First-principles data

formula, space group, theory, remark, formation energy [eV/atom], measured
Al5N4Sb, R3m, LDA, -, -1.30, -
C3Nb3TiW2, R3, PBEsol, -, -0.48, -
BiLuO4, P2/c, r²SCAN, -, -2.18, -
BrCl2Na, R-3m, LDA, -, -1.05, -
AgCLa2Ru, P4/mmm, RPA@r2SCAN, -, -0.23, -
Bi5Ga2SbSn2Zn2, C2, r²SCAN, -, 0.02, -
TiAlC2, P4/mmm, HSE06, -, -0.10, -
BaCuSn3, I4mm, r²SCAN, -, -0.42, -
ordered Mg0.5Hg0.25Zn0.25Se, Pmm2, LDA, -, -0.82, -
tristrontium diarsenide (Sr3As2), P-3m1, PET-MAD-S 1.6 (machine-learned potential), doubtful: it relaxed to a cell whose proportions differ from the given one's by over 8%, -1.34, Sr3As2 (phase not stated): formation enthalpy -147.3 kcal/mol (298 K)
copper indium selenide (CuInSe2), I-42m, PET-MAD-S 1.6 (machine-learned potential), -, -0.47, "CuInSe2 (I-42d): formation enthalpy -200 kJ/mol, or -0.52 eV/atom"
N2OSr3Zn, P4/mmm, r²SCAN, doubtful: two programs disagree under PBEsol, -1.39, -
BiOTe, I4/mmm, r²SCAN, -, -0.70, -
C3NbSiW, P3m1, PET-OMat-S (machine-learned potential), -, 0.25, -
Al3BN2P2, P-4m2, PBEsol, -, -0.78, -
In2TaTi3, P4/mmm, r²SCAN, -, -0.20, -
KNa2TlBr3Cl, Pm, PBEsol, -, -1.54, -
CdSnSe2, P4/mmm, PET-OMat-S (machine-learned potential), -, -0.45, -
LaPdYZn, Amm2, MACE-MPA-0 (machine-learned potential), -, -0.58, -
WTi3N4, Cmm2, PET-OMat-S (machine-learned potential), -, -1.34, -
C3SiV2Zr2, Imm2, PET-MAD-S 1.6 (machine-learned potential), -, -0.34, -
MgPb4S5, R-3m, PBEsol, -, -0.71, -
CaGeIr2Ti, I-4m2, optB88-vdW, -, -0.68, -
MgGa2O4, Cmcm, HSE06, -, -2.12, -
HfSe6Ti2, P-31m, rVV10, -, -1.14, -
GeMg3S8Zn3, C2/m, SevenNet-0 (machine-learned potential), -, -0.83, -
Ge3SeTe2, C2/c, r²SCAN, -, -0.03, -
Mg3Hf2TiZr3Pd3, Cmm2, r²SCAN, -, -0.39, -
Mg2Co3In, Cmmm, PBEsol, -, 0.18, -
Cs2F6NaZn, Fm-3m, WC, -, -2.38, -
Cu4Ni2Sn3Sb3, R32, optB86b-vdW, -, -0.11, -
F6HfKTl, P312, PET-MAD-S 1.6 (machine-learned potential), -, -3.40, -